Relaxed structures from a DFT study of In at the coincidence interface of Cu(111) with Ti(0001)

They can include metastable forms and reference structures, such as a clean host or a free molecule. Learned potentials proposed many of the starting structures, and made any amorphous part.

A periodic cell (Cu83InTi36), relaxed in r2SCAN with the first 21 atoms held:
120
Lattice="7.5846 4.379 0 -7.5846 4.379 0 0 0 23.9018" pbc="T T T"
Ti -0.795 1.485 19.975
Ti -3.324 2.944 19.976
Ti 1.733 2.944 19.976
Ti -5.852 4.404 19.991
Ti -0.795 4.404 19.991
Ti 4.261 4.404 19.991
Ti -3.324 5.864 19.975
Ti 1.733 5.864 19.975
Ti -0.795 7.323 19.976
Cu -2.06 2.221 22.222
Cu 0.474 2.211 22.222
Cu 2.997 2.221 22.222
Cu -3.33 4.401 22.222
Cu 1.727 4.401 22.222
Cu 6.783 4.401 22.222
Cu -2.054 6.59 22.222
Cu 0.469 6.6 22.222
Cu 3.002 6.59 22.222
Cu -5.852 4.404 22.43
Cu -0.795 4.404 22.43
Cu 4.261 4.404 22.43
Cu -0.795 1.488 0.435
Cu -3.321 5.868 0.435
Cu 1.735 5.865 0.435
Cu 1.734 1.508 0.474
Cu -4.568 3.667 0.475
Cu -2.076 3.669 0.478
Cu 0.487 3.666 0.477
Cu 2.982 3.667 0.478
Cu 5.544 3.668 0.477
Cu -0.792 5.886 0.476
Cu 4.262 5.886 0.477
Cu 0.453 8.046 0.475
Cu 0.467 0.761 2.513
Cu -3.323 2.95 2.536
Cu -0.796 2.946 2.518
Cu 1.734 2.947 2.536
Cu 4.265 2.948 2.521
Cu -4.583 5.141 2.513
Cu -2.058 5.142 2.518
Cu 0.473 5.137 2.519
Cu 2.997 5.137 2.521
Cu 5.526 5.14 2.521
Cu -0.792 7.329 2.536
Cu 1.736 7.324 2.513
Cu -2.061 2.223 4.584
Cu 0.467 2.22 4.575
Cu 3.004 2.221 4.577
Cu -5.847 4.411 4.563
Cu -3.318 4.418 4.575
Cu -0.791 4.411 4.579
Cu 1.738 4.407 4.583
Cu 4.265 4.411 4.588
Cu 6.791 4.415 4.577
Cu -2.052 6.604 4.583
Cu 0.477 6.597 4.575
Cu 2.999 6.597 4.576
Cu -0.804 1.5 6.634
Cu 1.737 1.495 6.617
Cu -4.578 3.686 6.617
Cu -2.058 3.689 6.637
Cu 0.475 3.678 6.637
Cu 3.007 3.675 6.647
Cu 5.539 3.692 6.648
Cu -3.306 5.885 6.633
Cu -0.782 5.876 6.637
Cu 1.742 5.859 6.634
Cu 4.258 5.875 6.648
Cu 0.476 8.061 6.617
Cu 0.44 0.769 8.648
Cu -4.56 5.177 8.648
Cu 1.756 7.301 8.649
Cu 1.747 2.95 8.705
Cu -3.325 2.956 8.706
Cu -0.79 2.971 8.694
Cu 4.295 2.968 8.72
Cu -2.037 5.14 8.693
Cu 0.463 5.137 8.695
Cu 3.002 5.116 8.718
Cu 5.508 5.163 8.72
Cu -0.784 7.345 8.706
Cu 0.466 2.223 10.751
Cu -2.009 2.324 10.795
Cu 3.078 2.367 10.846
In -5.843 4.415 10.848
Cu -3.313 4.44 10.754
Cu 1.638 4.413 10.789
Cu 6.638 4.42 10.84
Cu -1.989 6.524 10.786
Cu 3.092 6.471 10.836
Cu 0.487 6.598 10.762
Cu -0.787 4.415 10.882
Cu 4.269 4.413 10.869
Ti 0.028 2.982 13.106
Ti 5.085 2.974 13.089
Ti -2.43 4.388 13.11
Ti 2.621 4.394 13.092
Ti 0.019 5.816 13.11
Ti 5.085 5.819 13.09
Ti -5.015 2.945 13.18
Ti -7.522 4.392 13.184
Ti -5.01 5.848 13.187
Ti -0.805 1.499 15.342
Ti -3.31 2.938 15.345
Ti 1.72 2.954 15.347
Ti 1.721 5.846 15.343
Ti -3.304 5.86 15.344
Ti -0.806 7.303 15.347
Ti -5.851 4.398 15.405
Ti -0.796 4.398 15.379
Ti 4.261 4.399 15.352
Ti -2.484 1.468 17.752
Ti -5.01 2.947 17.76
Ti 0.046 2.95 17.753
Ti 5.101 2.951 17.753
Ti -7.524 4.4 17.759
Ti -2.465 4.398 17.753
Ti 2.593 4.399 17.752
Ti 0.044 5.848 17.752
Ti -5.01 5.851 17.76

A periodic cell (Cu83InTi36), relaxed in r2SCAN with the first 21 atoms held:
120
Lattice="7.5846 4.379 0 -7.5846 4.379 0 0 0 23.9018" pbc="T T T"
Ti -0.795 1.485 19.975
Ti -3.324 2.944 19.976
Ti 1.733 2.944 19.976
Ti -5.852 4.404 19.991
Ti -0.795 4.404 19.991
Ti 4.261 4.404 19.991
Ti -3.324 5.864 19.975
Ti 1.733 5.864 19.975
Ti -0.795 7.323 19.976
Cu -2.06 2.221 22.222
Cu 0.474 2.211 22.222
Cu 2.997 2.221 22.222
Cu -3.33 4.401 22.222
Cu 1.727 4.401 22.222
Cu 6.783 4.401 22.222
Cu -2.054 6.59 22.222
Cu 0.469 6.6 22.222
Cu 3.002 6.59 22.222
Cu -5.852 4.404 22.43
Cu -0.795 4.404 22.43
Cu 4.261 4.404 22.43
Cu -0.787 1.475 0.434
Cu -3.315 5.854 0.437
Cu 1.742 5.854 0.436
Cu 1.742 1.496 0.476
Cu -4.563 3.655 0.476
Cu -2.069 3.656 0.479
Cu 0.494 3.655 0.474
Cu 2.989 3.656 0.478
Cu 5.551 3.655 0.475
Cu -0.787 5.874 0.479
Cu 4.27 5.876 0.479
Cu 0.46 8.033 0.478
Cu 0.482 0.737 2.515
Cu -3.31 2.93 2.54
Cu -0.78 2.924 2.514
Cu 1.749 2.927 2.535
Cu 4.278 2.926 2.52
Cu -4.571 5.118 2.519
Cu -2.048 5.119 2.523
Cu 0.486 5.117 2.518
Cu 3.012 5.119 2.521
Cu 5.543 5.119 2.517
Cu -0.782 7.304 2.54
Cu 1.748 7.301 2.518
Cu -2.036 2.191 4.579
Cu 0.49 2.188 4.571
Cu 3.023 2.189 4.581
Cu -5.829 4.376 4.573
Cu -3.305 4.386 4.588
Cu -0.774 4.377 4.573
Cu 1.759 4.381 4.577
Cu 4.289 4.382 4.579
Cu 6.813 4.381 4.577
Cu -2.04 6.568 4.591
Cu 0.492 6.562 4.583
Cu 3.017 6.569 4.587
Cu -0.763 1.454 6.632
Cu 1.763 1.45 6.624
Cu -4.562 3.649 6.643
Cu -2.033 3.647 6.634
Cu 0.504 3.643 6.622
Cu 3.042 3.645 6.629
Cu 5.566 3.649 6.641
Cu -0.771 5.824 6.638
Cu 1.766 5.825 6.645
Cu 4.294 5.837 6.639
Cu 0.501 8.008 6.628
Cu -3.296 5.836 6.662
Cu 0.501 0.659 8.665
Cu -3.302 2.914 8.692
Cu -0.759 2.925 8.667
Cu 1.802 2.919 8.658
Cu 4.337 2.922 8.71
Cu -4.573 5.112 8.72
Cu -2.03 5.078 8.725
Cu 0.482 5.099 8.696
Cu 3.045 5.085 8.7
Cu 5.552 5.112 8.708
Cu -0.761 7.264 8.696
Cu 1.788 7.272 8.7
Cu 1.714 4.428 10.742
Cu -2.034 2.274 10.757
Cu 3.203 2.26 10.804
Cu 6.673 4.26 10.787
Cu -3.37 4.353 10.776
Cu -1.947 6.438 10.829
Cu 3.095 6.47 10.816
Cu 0.558 6.613 10.772
In 0.575 2.071 10.866
Cu -5.758 4.251 10.877
Cu -0.758 4.378 10.918
Cu 4.291 4.385 10.871
Ti -2.5 1.449 13.083
Ti -5.022 2.96 13.127
Ti 5.072 2.996 13.114
Ti -7.491 4.414 13.107
Ti -2.458 4.441 13.094
Ti 2.607 4.385 13.082
Ti -5.049 5.824 13.113
Ti -0.007 5.865 13.092
Ti -0.03 3.068 13.317
Ti -3.282 2.956 15.32
Ti 1.694 5.828 15.314
Ti -3.354 5.866 15.336
Ti -0.789 7.347 15.338
Ti -0.829 1.448 15.362
Ti 1.773 2.948 15.366
Ti -5.869 4.42 15.374
Ti 4.228 4.449 15.363
Ti -0.853 4.495 15.428
Ti -5.011 2.949 17.738
Ti 5.097 2.958 17.736
Ti -2.487 1.48 17.756
Ti 0.037 2.962 17.752
Ti -7.525 4.409 17.761
Ti -2.485 4.411 17.762
Ti 2.584 4.407 17.757
Ti -5.018 5.855 17.762
Ti 0.045 5.872 17.761

A periodic cell (Cu83InTi36), relaxed in r2SCAN with the first 21 atoms held:
120
Lattice="7.5846 4.379 0 -7.5846 4.379 0 0 0 23.9018" pbc="T T T"
Ti -0.795 1.485 19.975
Ti -3.324 2.944 19.976
Ti 1.733 2.944 19.976
Ti -5.852 4.404 19.991
Ti -0.795 4.404 19.991
Ti 4.261 4.404 19.991
Ti -3.324 5.864 19.975
Ti 1.733 5.864 19.975
Ti -0.795 7.323 19.976
Cu -2.06 2.221 22.222
Cu 0.474 2.211 22.222
Cu 2.997 2.221 22.222
Cu -3.33 4.401 22.222
Cu 1.727 4.401 22.222
Cu 6.783 4.401 22.222
Cu -2.054 6.59 22.222
Cu 0.469 6.6 22.222
Cu 3.002 6.59 22.222
Cu -5.852 4.404 22.43
Cu -0.795 4.404 22.43
Cu 4.261 4.404 22.43
Cu -0.786 1.493 0.433
Cu -3.316 5.874 0.438
Cu 1.744 5.874 0.437
Cu 1.741 1.513 0.475
Cu -4.564 3.674 0.479
Cu -2.07 3.674 0.476
Cu 0.496 3.674 0.474
Cu 2.99 3.675 0.481
Cu 5.55 3.671 0.479
Cu -0.786 5.891 0.475
Cu 4.271 5.893 0.474
Cu 0.459 8.051 0.481
Cu 0.482 0.769 2.517
Cu -3.309 2.963 2.536
Cu -0.779 2.957 2.509
Cu 1.749 2.962 2.536
Cu 4.277 2.957 2.526
Cu 5.545 5.149 2.515
Cu -4.576 5.154 2.522
Cu -2.048 5.15 2.516
Cu 0.489 5.151 2.514
Cu 3.017 5.155 2.521
Cu -0.781 7.332 2.541
Cu 1.748 7.336 2.527
Cu -2.035 2.236 4.57
Cu 0.49 2.235 4.57
Cu 3.015 2.242 4.592
Cu -5.835 4.427 4.588
Cu -3.314 4.438 4.575
Cu -0.771 4.427 4.563
Cu 1.77 4.438 4.571
Cu 4.292 4.428 4.584
Cu 6.813 4.414 4.574
Cu -2.042 6.607 4.59
Cu 0.495 6.608 4.591
Cu 3.024 6.622 4.59
Cu -0.765 1.475 6.604
Cu -2.057 3.721 6.596
Cu 0.537 3.727 6.592
Cu 3.043 3.712 6.645
Cu 5.559 3.692 6.646
Cu -0.768 5.888 6.648
Cu 4.295 5.899 6.648
Cu 0.502 8.067 6.649
Cu 1.755 1.518 6.652
Cu -4.565 3.715 6.651
Cu -3.308 5.902 6.657
Cu 1.779 5.902 6.652
Cu 0.549 0.71 8.743
Cu -3.344 2.98 8.733
Cu 1.857 2.974 8.729
Cu 4.319 2.987 8.733
Cu 5.502 5.13 8.727
Cu -4.561 5.18 8.733
Cu -2.059 5.215 8.726
Cu 3.029 5.15 8.725
Cu 0.522 5.261 8.725
Cu -0.756 7.371 8.722
Cu 1.793 7.361 8.734
In -0.727 2.982 8.78
Cu 3.12 2.34 10.846
Cu 1.654 4.442 10.792
Cu -3.378 4.46 10.809
Cu 6.718 4.474 10.801
Cu 3.079 6.532 10.813
Cu -1.949 6.582 10.807
Cu 0.548 6.733 10.845
Cu 0.643 2.123 10.919
Cu -5.785 4.405 10.898
Cu 4.291 4.445 10.907
Cu -2.013 2.353 10.961
Cu -0.769 4.487 10.987
Ti -5.031 2.963 13.11
Ti -0.023 2.971 13.148
Ti 5.062 2.955 13.11
Ti -7.499 4.39 13.096
Ti -2.458 4.38 13.125
Ti 2.596 4.359 13.096
Ti -5.06 5.818 13.119
Ti 0.021 5.828 13.138
Ti 5.053 5.782 13.174
Ti -0.795 1.461 15.348
Ti 1.71 2.94 15.341
Ti 1.742 5.846 15.328
Ti -3.337 5.85 15.336
Ti -0.818 7.333 15.333
Ti -3.335 2.944 15.35
Ti -5.874 4.378 15.37
Ti -0.821 4.399 15.39
Ti 4.224 4.367 15.387
Ti -5.019 5.847 17.749
Ti -2.49 1.464 17.756
Ti -5.015 2.944 17.755
Ti 0.036 2.946 17.759
Ti -7.528 4.396 17.756
Ti -2.475 4.398 17.76
Ti 2.579 4.395 17.755
Ti 0.043 5.851 17.752
Ti -2.487 7.32 17.754

A periodic cell (Cu83InTi36), relaxed in r2SCAN with the first 21 atoms held:
120
Lattice="7.5846 4.379 0 -7.5846 4.379 0 0 0 23.9018" pbc="T T T"
Ti -0.795 1.485 19.975
Ti -3.324 2.944 19.976
Ti 1.733 2.944 19.976
Ti -5.852 4.404 19.991
Ti -0.795 4.404 19.991
Ti 4.261 4.404 19.991
Ti -3.324 5.864 19.975
Ti 1.733 5.864 19.975
Ti -0.795 7.323 19.976
Cu -2.06 2.221 22.222
Cu 0.474 2.211 22.222
Cu 2.997 2.221 22.222
Cu -3.33 4.401 22.222
Cu 1.727 4.401 22.222
Cu 6.783 4.401 22.222
Cu -2.054 6.59 22.222
Cu 0.469 6.6 22.222
Cu 3.002 6.59 22.222
Cu -5.852 4.404 22.43
Cu -0.795 4.404 22.43
Cu 4.261 4.404 22.43
Cu -0.793 1.488 0.434
Cu -3.323 5.867 0.435
Cu 1.734 5.866 0.434
Cu 1.735 1.506 0.474
Cu -4.569 3.665 0.479
Cu -2.077 3.669 0.479
Cu 0.487 3.667 0.474
Cu 2.982 3.668 0.475
Cu 5.545 3.668 0.479
Cu -0.795 5.887 0.479
Cu 4.265 5.886 0.478
Cu 0.453 8.045 0.48
Cu 0.471 0.758 2.516
Cu -3.321 2.949 2.544
Cu -0.793 2.948 2.515
Cu 1.735 2.949 2.529
Cu 4.265 2.948 2.515
Cu -4.585 5.137 2.516
Cu -2.065 5.143 2.521
Cu 0.471 5.14 2.516
Cu 3 5.139 2.515
Cu 5.536 5.143 2.521
Cu -0.793 7.328 2.547
Cu 1.735 7.317 2.521
Cu -2.048 2.226 4.59
Cu 0.47 2.219 4.568
Cu 3.003 2.219 4.569
Cu -5.848 4.393 4.568
Cu -3.327 4.415 4.59
Cu -0.805 4.418 4.568
Cu 1.737 4.414 4.568
Cu 4.28 4.417 4.567
Cu 6.801 4.415 4.592
Cu -2.063 6.604 4.592
Cu 0.471 6.591 4.593
Cu 3.001 6.59 4.59
Cu 1.737 1.454 6.592
Cu -4.582 3.669 6.644
Cu -2.064 3.691 6.644
Cu 0.443 3.704 6.591
Cu 3.039 3.701 6.591
Cu 5.544 3.693 6.65
Cu 4.28 5.877 6.644
Cu -0.782 1.497 6.661
Cu -3.323 5.878 6.66
Cu -0.804 5.877 6.651
Cu 1.737 5.865 6.66
Cu 0.478 8.047 6.65
Cu 0.44 0.686 8.748
Cu -3.315 2.956 8.716
Cu -0.844 2.962 8.727
Cu 4.356 2.96 8.748
Cu -4.56 5.092 8.726
Cu -2.055 5.125 8.726
Cu 0.426 5.218 8.749
Cu 3.041 5.189 8.725
Cu 5.518 5.158 8.728
Cu -0.788 7.335 8.722
Cu 1.759 7.339 8.727
In 1.741 2.957 8.77
Cu -2.023 2.305 10.816
Cu -3.397 4.408 10.812
Cu 6.657 4.4 10.822
Cu -1.962 6.495 10.818
Cu 3.061 6.543 10.807
Cu 0.526 6.738 10.826
Cu 0.487 2.081 10.925
Cu 3.123 2.306 10.931
Cu -5.817 4.421 10.903
Cu -0.793 4.387 10.903
Cu 4.248 4.432 10.902
Cu 1.613 4.488 10.926
Ti -2.485 1.443 13.111
Ti -5.037 2.962 13.108
Ti 5.084 2.976 13.101
Ti -7.491 4.397 13.104
Ti -2.443 4.407 13.112
Ti 0.028 5.822 13.103
Ti 0.032 3.006 13.157
Ti 2.644 4.375 13.159
Ti -5.054 5.81 13.157
Ti -0.789 1.481 15.336
Ti -3.326 2.94 15.323
Ti -3.324 5.872 15.336
Ti 1.724 5.858 15.336
Ti -0.798 7.32 15.329
Ti 1.73 2.939 15.367
Ti -5.857 4.383 15.385
Ti -0.806 4.413 15.385
Ti 4.279 4.403 15.385
Ti -2.479 1.476 17.754
Ti -5.008 2.944 17.754
Ti 5.104 2.947 17.752
Ti 0.044 2.95 17.76
Ti -7.526 4.401 17.751
Ti -2.471 4.4 17.753
Ti 2.592 4.401 17.759
Ti -5.01 5.848 17.759
Ti 0.048 5.853 17.752

A periodic cell (Cu84InTi36), relaxed in r2SCAN with the first 21 atoms held:
121
Lattice="7.5846 4.379 0 -7.5846 4.379 0 0 0 23.9018" pbc="T T T"
Ti -0.795 1.485 19.975
Ti -3.324 2.944 19.976
Ti 1.733 2.944 19.976
Ti -5.852 4.404 19.991
Ti -0.795 4.404 19.991
Ti 4.261 4.404 19.991
Ti -3.324 5.864 19.975
Ti 1.733 5.864 19.975
Ti -0.795 7.323 19.976
Cu -2.06 2.221 22.222
Cu 0.474 2.211 22.222
Cu 2.997 2.221 22.222
Cu -3.33 4.401 22.222
Cu 1.727 4.401 22.222
Cu 6.783 4.401 22.222
Cu -2.054 6.59 22.222
Cu 0.469 6.6 22.222
Cu 3.002 6.59 22.222
Cu -5.852 4.404 22.43
Cu -0.795 4.404 22.43
Cu 4.261 4.404 22.43
Cu -0.789 1.488 0.428
Cu -3.317 5.868 0.422
Cu 1.738 5.869 0.422
Cu 1.739 1.509 0.466
Cu -4.561 3.668 0.465
Cu -2.07 3.666 0.468
Cu 0.491 3.667 0.468
Cu 2.981 3.668 0.467
Cu 5.548 3.669 0.463
Cu -0.789 5.89 0.463
Cu 4.267 5.888 0.466
Cu 0.458 8.05 0.466
Cu 0.479 0.766 2.504
Cu -3.31 2.947 2.523
Cu -0.786 2.943 2.508
Cu 4.267 2.95 2.493
Cu 1.736 2.95 2.524
Cu -4.572 5.143 2.495
Cu -2.05 5.141 2.492
Cu 0.478 5.145 2.494
Cu 2.998 5.142 2.496
Cu 5.535 5.142 2.501
Cu -0.784 7.337 2.51
Cu 1.748 7.33 2.494
Cu 3.009 2.227 4.548
Cu -5.827 4.421 4.544
Cu -3.302 4.413 4.545
Cu -0.78 4.408 4.544
Cu 4.262 4.418 4.539
Cu -2.043 6.608 4.528
Cu 0.492 6.613 4.536
Cu -2.042 2.213 4.575
Cu 0.477 2.223 4.582
Cu 1.73 4.419 4.555
Cu 6.808 4.426 4.555
Cu 3.011 6.598 4.554
Cu 1.754 1.499 6.615
Cu -4.556 3.676 6.586
Cu -2.027 3.676 6.599
Cu 0.477 3.691 6.638
Cu 2.985 3.702 6.584
Cu 5.524 3.714 6.555
Cu -3.292 5.884 6.563
Cu -0.751 5.879 6.553
Cu 1.748 5.882 6.608
Cu 4.279 5.87 6.625
Cu 0.508 8.085 6.584
Cu -0.775 1.495 6.675
Cu -0.836 7.366 8.505
Cu -3.263 2.966 8.649
Cu 4.228 2.991 8.56
Cu -4.526 5.111 8.589
Cu -1.973 5.172 8.562
Cu 0.508 0.74 8.723
Cu 1.76 2.933 8.674
Cu -0.726 2.98 8.745
Cu 0.529 5.159 8.713
Cu 3.012 5.176 8.684
Cu 5.521 5.175 8.749
Cu 1.775 7.318 8.654
Cu -2.985 4.465 10.612
Cu -2.274 6.726 10.582
Cu 2.978 1.95 10.67
Cu -5.198 4.016 10.819
Cu 3.673 4.149 10.81
Cu -3.559 2.133 10.948
Cu -0.668 4.981 10.88
Cu 1.845 5.762 10.897
In 0.098 7.474 10.856
Cu 1.196 3.55 10.966
Cu 0.638 1.296 11.107
Cu -1.298 2.74 11.07
Cu 5.896 4.791 11.118
Ti -2.492 4.354 13.08
Ti 2.599 4.382 13.134
Ti -5.037 5.848 13.102
Ti -2.448 7.321 13.058
Ti 2.514 7.294 13.127
Ti -2.499 1.5 13.246
Ti 0.04 2.925 13.221
Ti 0.064 5.778 13.209
Ti 0.007 0.071 13.315
Ti -3.315 5.872 15.317
Ti 1.728 2.932 15.377
Ti -3.37 2.969 15.382
Ti 4.289 4.348 15.369
Ti -5.83 4.406 15.39
Ti -0.847 4.372 15.398
Ti 1.754 5.845 15.382
Ti -0.821 7.288 15.395
Ti -0.815 1.512 15.48
Ti -2.511 1.47 17.77
Ti 5.1 2.949 17.754
Ti -5.026 2.957 17.773
Ti 0.05 2.969 17.782
Ti -7.515 4.39 17.775
Ti -2.469 4.4 17.751
Ti 2.606 4.393 17.763
Ti -5.011 5.842 17.751
Ti 0.04 5.836 17.768

A slab (Cu83InTi36, net moment 9.8 μB), relaxed in r2SCAN with the first 21 atoms held:
120
Lattice="7.5846 4.379 0 -7.5846 4.379 0 0 0 34.55" pbc="T T F"
Ti -0.796 1.485 13.37
Ti -3.325 2.944 13.371
Ti 1.732 2.944 13.371
Ti -5.853 4.404 13.387
Ti -0.796 4.404 13.387
Ti 4.26 4.404 13.387
Ti -3.324 5.863 13.37
Ti 1.732 5.863 13.37
Ti -0.796 7.323 13.371
Cu -2.06 2.221 15.617
Cu 0.474 2.211 15.617
Cu 2.997 2.221 15.617
Cu -3.33 4.401 15.617
Cu 1.726 4.401 15.617
Cu 6.783 4.401 15.617
Cu -2.054 6.59 15.617
Cu 0.468 6.6 15.617
Cu 3.002 6.59 15.617
Cu -5.853 4.404 15.825
Cu -0.796 4.404 15.825
Cu 4.26 4.404 15.825
Ti 0.04 0.038 6.497
Ti -2.483 1.501 6.496
Ti 2.573 1.5 6.497
Ti -5.012 2.954 6.493
Ti 0.045 2.954 6.493
Ti 5.101 2.954 6.492
Ti -2.488 4.417 6.496
Ti 2.568 4.417 6.497
Ti 0.045 5.879 6.497
Ti -0.798 1.498 8.697
Ti -3.329 2.955 8.697
Ti 1.727 2.955 8.697
Ti -5.854 4.413 8.692
Ti -0.798 4.413 8.691
Ti 4.259 4.413 8.691
Ti -3.326 5.877 8.697
Ti 1.73 5.877 8.697
Ti -0.801 7.334 8.697
Ti -2.493 1.473 11.146
Ti -5.019 2.964 11.146
Ti 0.038 2.964 11.146
Ti 5.093 2.964 11.145
Ti -7.521 4.407 11.147
Ti -2.464 4.407 11.146
Ti 2.593 4.407 11.146
Ti -5.02 5.851 11.146
Ti 0.036 5.851 11.146
Cu -0.792 1.487 17.744
Cu -3.32 5.866 17.742
Cu 1.737 5.865 17.742
Cu 1.737 1.506 17.785
Cu -4.568 3.666 17.783
Cu -2.073 3.667 17.787
Cu 0.488 3.667 17.785
Cu 2.984 3.667 17.787
Cu 5.545 3.667 17.784
Cu -0.792 5.885 17.783
Cu 4.265 5.885 17.784
Cu 0.455 8.045 17.787
Cu 0.471 0.758 19.835
Cu -0.792 2.944 19.835
Cu 4.266 2.943 19.835
Cu -4.581 5.137 19.834
Cu -2.058 5.138 19.835
Cu 0.474 5.138 19.835
Cu 2.999 5.138 19.835
Cu 5.53 5.137 19.834
Cu 1.737 7.322 19.835
Cu -3.321 2.947 19.853
Cu 1.737 2.947 19.853
Cu -0.792 7.325 19.853
Cu -2.054 2.215 21.906
Cu 0.471 2.216 21.906
Cu 3.002 2.216 21.906
Cu -5.847 4.406 21.902
Cu -3.32 4.408 21.907
Cu -0.791 4.407 21.902
Cu 1.736 4.408 21.906
Cu 4.265 4.406 21.901
Cu 6.793 4.408 21.906
Cu -2.057 6.596 21.908
Cu 0.474 6.595 21.907
Cu 3 6.594 21.908
Cu -0.791 1.487 23.973
Cu 1.736 1.486 23.969
Cu -4.584 3.677 23.97
Cu -2.056 3.676 23.968
Cu 0.472 3.676 23.969
Cu 3.001 3.676 23.97
Cu 5.529 3.676 23.972
Cu -3.32 5.865 23.973
Cu -0.791 5.865 23.97
Cu 1.736 5.866 23.973
Cu 4.265 5.865 23.972
Cu 0.472 8.055 23.968
Cu 0.476 0.767 26.038
Cu -0.781 2.944 26.038
Cu 1.733 2.944 26.038
Cu 4.266 2.95 26.029
Cu -3.313 2.95 26.028
Cu -4.587 5.143 26.03
Cu -2.051 5.136 26.028
Cu 0.477 5.129 26.03
Cu 3.005 5.135 26.029
Cu 5.54 5.142 26.032
Cu -0.785 7.329 26.028
Cu 1.739 7.329 26.027
Cu -2.094 2.219 28.084
Cu 3.047 2.219 28.084
Cu -5.823 4.373 28.079
Cu -3.315 4.409 28.066
Cu -0.808 4.444 28.079
Cu 1.762 4.445 28.084
Cu 4.269 4.408 28.07
Cu 6.776 4.372 28.084
Cu -2.051 6.598 28.067
Cu 0.477 6.598 28.066
Cu 3.005 6.598 28.067
In 0.477 2.219 28.735

A slab (Cu84InTi36, net moment 8.1 μB), relaxed in r2SCAN with the first 21 atoms held:
121
Lattice="7.5846 4.379 0 -7.5846 4.379 0 0 0 34.55" pbc="T T F"
Ti -0.796 1.485 13.37
Ti -3.325 2.944 13.371
Ti 1.732 2.944 13.371
Ti -5.853 4.404 13.387
Ti -0.796 4.404 13.387
Ti 4.26 4.404 13.387
Ti -3.324 5.863 13.37
Ti 1.732 5.863 13.37
Ti -0.796 7.323 13.371
Cu -2.06 2.221 15.617
Cu 0.474 2.211 15.617
Cu 2.997 2.221 15.617
Cu -3.33 4.401 15.617
Cu 1.726 4.401 15.617
Cu 6.783 4.401 15.617
Cu -2.054 6.59 15.617
Cu 0.468 6.6 15.617
Cu 3.002 6.59 15.617
Cu -5.853 4.404 15.825
Cu -0.796 4.404 15.825
Cu 4.26 4.404 15.825
In 0.066 2.935 4.359
Ti 0.033 0.09 6.399
Ti -2.428 1.514 6.402
Ti 2.523 1.528 6.4
Ti -2.433 4.385 6.399
Ti 2.52 4.37 6.401
Ti 0.037 5.81 6.399
Ti -5.012 2.946 6.61
Ti -2.483 7.323 6.569
Ti 0.045 2.946 6.925
Ti -3.217 2.948 8.693
Ti -5.91 4.501 8.69
Ti 4.21 4.488 8.669
Ti -3.375 5.785 8.672
Ti 1.674 5.772 8.693
Ti -0.705 7.327 8.672
Ti -0.875 1.356 8.805
Ti 1.881 2.947 8.805
Ti -0.875 4.539 8.796
Ti -5.018 2.959 11.118
Ti 0.037 2.961 11.111
Ti 5.095 2.959 11.104
Ti -2.501 1.467 11.156
Ti -7.515 4.392 11.155
Ti -2.471 4.403 11.156
Ti 2.599 4.411 11.156
Ti -5.013 5.838 11.155
Ti 0.04 5.854 11.156
Cu -0.792 1.487 17.744
Cu -3.32 5.866 17.744
Cu 1.736 5.865 17.744
Cu 1.736 1.506 17.785
Cu -4.568 3.666 17.784
Cu -2.073 3.667 17.786
Cu 0.488 3.666 17.785
Cu 2.983 3.667 17.786
Cu 5.544 3.666 17.784
Cu -0.792 5.885 17.785
Cu 4.264 5.885 17.785
Cu 0.455 8.046 17.786
Cu 0.47 0.758 19.836
Cu -0.792 2.943 19.836
Cu 4.265 2.943 19.836
Cu -4.582 5.137 19.836
Cu -2.058 5.137 19.836
Cu 0.474 5.137 19.836
Cu 2.998 5.137 19.836
Cu 5.53 5.137 19.835
Cu 1.736 7.322 19.836
Cu -3.32 2.947 19.853
Cu 1.736 2.947 19.854
Cu -0.792 7.326 19.854
Cu -2.056 2.216 21.907
Cu 0.47 2.216 21.907
Cu 3.001 2.216 21.907
Cu -5.849 4.406 21.902
Cu -3.321 4.407 21.907
Cu -0.793 4.406 21.902
Cu 1.735 4.407 21.907
Cu 4.264 4.406 21.902
Cu 6.792 4.407 21.907
Cu -2.058 6.595 21.907
Cu 0.473 6.594 21.907
Cu 2.998 6.595 21.907
Cu -0.79 1.488 23.973
Cu 1.738 1.488 23.971
Cu -4.582 3.678 23.971
Cu -2.054 3.678 23.971
Cu 0.474 3.678 23.971
Cu 3.003 3.678 23.971
Cu 5.53 3.678 23.971
Cu -3.318 5.867 23.973
Cu -0.79 5.867 23.971
Cu 1.739 5.867 23.973
Cu 4.266 5.867 23.971
Cu 0.474 8.056 23.971
Cu 0.477 0.76 26.031
Cu -3.315 2.949 26.03
Cu -0.787 2.95 26.03
Cu 1.741 2.949 26.03
Cu 4.269 2.95 26.03
Cu -4.579 5.139 26.03
Cu -2.051 5.139 26.031
Cu 0.477 5.139 26.03
Cu 3.005 5.139 26.031
Cu 5.533 5.139 26.03
Cu -0.787 7.328 26.03
Cu 1.741 7.328 26.03
Cu -2.051 2.219 28.072
Cu 0.477 2.219 28.073
Cu 3.005 2.219 28.072
Cu -5.844 4.409 28.072
Cu -3.315 4.409 28.073
Cu -0.787 4.409 28.072
Cu 1.741 4.409 28.073
Cu 4.269 4.409 28.072
Cu 6.798 4.409 28.073
Cu -2.051 6.598 28.073
Cu 0.477 6.598 28.072
Cu 3.005 6.598 28.073
